First-principles data

At the r2SCAN+rVV10 level, MgCN2 (space group I-42d) shows a modulus of elasticity in shear of 15 GPa and a Young's modulus (Y) of 42 GPa.